Computed values

crystal & space group & case & functional & remark & result \\
\hline
decomposition of surface-bound MoOCl to surface-bound MoCl and O on Mo(110) already carrying 10.7 O adatoms per nm² & - & surface cell area 1.12 nm² & RPBE//rev-vdW-DF2 & the layer has a lower arrangement that the search missed; the barrier may be too high, as the path starts above the reactants' lowest state; the saddle has no imaginary mode on a rigid slab; the layer rearranges into a higher form than its reference, and a lower one may exist & energy of the transition state less that on the clean surface, both relative to the gas 2.38 eV \\
TS of the addition reaction MoO$_2$I$_2$(g) + HCHO(g) → Mo(HCOO)(OH)I$_2$(g) & - & singlet PES, step 1/2 & ωB97X-D3(BJ) & - & magnitude of the imaginary frequency 422 cm-1; Mo-O distance (additional bond between the two reactants) 2.15 Å; Mo-O Mayer bond order (additional bond between the two reactants) 0.52; O-C distance (additional bond between the two reactants) 1.87 Å; O-C Mayer bond order (additional bond between the two reactants) 0.36; total Hirshfeld charge on the first reactant's atoms -0.04 e \\
rhombohedral Sb2Te3 & R-3m & B on Sb's site & r2SCAN+rVV10 & - & distance from the B atom to its nearest neighbour, Te (charge 0) 2.18 Å; displacement of the B atom from the lattice site (charge 0) 1.28 Å \\
diamond cubic silicon & No. 227 & $\mathrm{C_{i}}$-$\mathrm{Ge_{Si}}$ associate, charge +1, spin 1/2, about Cs symmetry, nucleus: Si with 4 Si at 2.34 to 2.36 Å, 3.28 Å from the atom with the most spin, mean of 2 alike & PBEsol on HSE06 geometries & sensitive to the k-mesh; rough, as it's sensitive to the k-mesh; the isotropic part lacks core polarization & isotropic ²⁹Si hyperfine coupling a -10.8 MHz; axial ²⁹Si hyperfine coupling b (A∥ = a + 2b) -3.21 MHz \\
a-HfO$_2$ slab with 6.7 surface OH per nm² & - & reaction C4H9S* + H* → BuSH at a full inhibitor layer of butanethiol (bound by BuSH + OH* → C4H9S* + H2O; 3.3 per nm²), 1.19 nm² supercell & transition-state theory on ωB97M-V//r2SCAN+rVV10 & r2SCAN+rVV10 missed its lab check on layers' densities and losses; one patch of a glass that a learned potential made & Arrhenius activation energy of the forward reaction (250 °C) 1.01 eV; log10 of the rate constant of the forward reaction in s⁻¹ (250 °C) 2.9; log10 of the reverse rate constant in s⁻¹ (250 °C) 12.1; Arrhenius activation energy of desorption of the gaseous product (250 °C) 1.36 eV; log10 of the rate constant of desorption of the gaseous product in s⁻¹ (250 °C) 4.6 \\
the gas-phase ion-pair formation e⁻ + Si(SiH3)Cl3 → Si(SiH3)Cl2⁺ + Cl⁻ + e⁻ & - & - & B2GP-PLYP-D3(BJ)//ωB97X-D3(BJ) & not checked against measurements & thermochemical threshold energy at 0 K 8.25 eV \\
aqueous conversion of [Hg(NH3)(H2O)5]²⁺ (distorted octahedral, singlet) to [Hg(NH3)(H2O)]²⁺ (linear, singlet) & - & liquid water as the balancing species & ωB97M-V/SMD//B3LYP-D4 with no outer waters & not checked against measurements & standard Gibbs energy change at 25 °C 13.2 kJ/mol \\
CdI2-type nickel ditelluride & - & at the r2SCAN equilibrium geometry & r2SCAN + SOC + Boltzmann transport with a constant mean free path & not checked against measurements; without dispersion, so weakly bound layers or chains may lie too far apart & transverse orbital magnetoresistance Δρ/ρ (averaged over three axes, with field times mean free path at 100 T nm) 1.2 %; transverse orbital magnetoresistance Δρ/ρ (averaged over three axes, with field times mean free path at 1000 T nm) 43 %; longitudinal orbital magnetoresistance Δρ/ρ (averaged over three axes, with field times mean free path at 100 T nm) 0.69 %; longitudinal orbital magnetoresistance Δρ/ρ (averaged over three axes, with field times mean free path at 1000 T nm) 24 % \\
two-atom system of uncharged Cl and Mn in free space & - & head-on impact, CM-frame energies, lowest electronic state obtained & scalar-relativistic MP2 & not checked against measurements; less sure, as one determinant describes the pair poorly & distance of closest approach (at 1 eV) 1.657 Å; distance of closest approach (at 3 eV) 1.578 Å \\
polar Pca2₁ Hf$_{0.5}$Zr$_{0.5}$O$_2$ containing Mg on 3.12% of cation sites together with compensating O-site vacancies on 1.56% of O sites & - & (111) film, +1% biaxial strain, one Zr$_{16}$Hf$_{15}$MgO$_{63}$ SQS, lowest-barrier unconstrained switching path found, 32 f.u. & PBEsol & not checked against measurements; the saddle is unconfirmed & switching barrier 35.3 meV per formula unit \\
complexation reaction [VO(OH)$_3$] + C$_3$H$_4$O$_4$ → [VO(C$_3$H$_2$O$_4$)(OH)(H$_2$O)$_2$] in water & - & ligand, in any protonation state: malonate & r2SCAN-D4/SMD//B3LYP-D4 with 12 explicit outer waters & not checked against measurements, and ωB97M-V/SMD's mean absolute error on binding constants is 1.8 log units & log10 of the equilibrium constant at 25 °C 1.8 \\
freestanding (111)-oriented ZrO$_2$ thin film 5 cation layers thick, cut from the ferroelectric orthorhombic Pca2_1 phase & - & polar c direction, ε$_∥$ = -3% (biaxial), each 43 Å² cell carrying 1 extra OH⁻ on its positive surface and 1 extra H⁺ on its negative surface & r2SCAN on r2SCAN+rVV10 geometries & not checked against measurements; rough, as the bare film leaves this phase & energy change from the bare film (per pair of charges put on the faces, taking up H2O, negative if favorable) -1.125 eV \\
an adatom of H on free-standing monolayer GeSe (puckered) & - & - & dielectric-dependent range-separated hybrid r2SCAN & one charge is never the lowest in HSE06 (negative U); such values missed their lab check & transition level above valence band (+1/0) 1.50 eV; transition level below conduction band (+1/0) 1.16 eV; transition level relative to the vacuum level (+1/0) -4.02 eV; transition level above valence band (0/-1) 1.19 eV; transition level below conduction band (0/-1) 1.47 eV; transition level relative to the vacuum level (0/-1) -4.33 eV \\
clean strained-Ge (001) surface (2×1, +1.5% in-plane strain) & - & reaction PH3(g) → PH2* + H* (dissociative adsorption) at the two atoms of one dimer (bare Ge and bare Ge), 2.64 nm² surface cell & r2SCAN+rVV10 & - & length of the new P-Ge bond in the product 2.34 Å; length of the new H-Ge bond in the product 1.54 Å \\
gas-phase reaction TiF4(OH2) → TiF4 + H2O & - & - & a collision-limit estimate on PBE0-D3(BJ) & not checked against measurements & log10 of an upper bound on the high-pressure rate constant in s⁻¹ (200 °C) 11.4; log10 of an upper bound on the high-pressure rate constant in s⁻¹ (300 °C) 12.1; log10 of an upper bound on the high-pressure rate constant in s⁻¹ (400 °C) 12.7 \\
CH$_3$O* dissociation to HCHO* + H* on the TiN(100) surface exposing both N and Ti & - & - & r2SCAN+rVV10//rev-vdW-DF2 & the same calculation in rev-vdW-DF2 missed its lab check & activation barrier from the adsorbed reactant 1.72 eV \\